Calculated properties

Formula; Space group; Case; Functional; Remark; Result
MgHgZn3S3Te2; Cm, monoclinic; -; r2SCANh; -; calculated Eg 1.5 eV
MoRuNi2; I4/mmm, tetragonal; -; DFT (PBEsol); without LO-TO splitting; highest-frequency Γ mode without LO–TO splitting 238 cm⁻¹
Mg3HgSe4; P-43m, cubic; lattice fixed to that of Mg3HgS4; GLLB-SC; -; calculated direct gap Eg,dir 3.044 eV
Mg4IrPtAl2; P-6m2, hexagonal; -; PET-OMat-S (machine-learned potential); without LO-TO splitting; highest-frequency Γ mode without LO–TO splitting 342 cm⁻¹
CdBe3S3Se; Pmm2, orthorhombic; -3% uniaxial deformation along [100]; hybrid DFT (HSE06); -; frequency of the lowest Γ-point optical mode (negative values denote imaginary frequencies) 69.01 cm⁻¹
MgCdHg3Te5; R3m; -; PET-OMat-S (machine-learned potential); -; V/N 36 Å3/atom
La2Rh2Ag; P2/m, monoclinic; (001)-plane biaxial strain: -1.2%; PET-MAD-S 1.6 (machine-learned potential); -; V/N 23 Å3/atom
CaZrCu2; P4/mmm, tetragonal; -; HSEsol; doubtful; average band velocity magnitude at EF 3.403 10⁵ m/s